| compound | space group | functional | ΔEf [eV atom⁻¹] |
|---|---|---|---|
| Pb2HgSSe2 | I4mm | PET-OMAD-S (machine-learned potential) | -0.37 |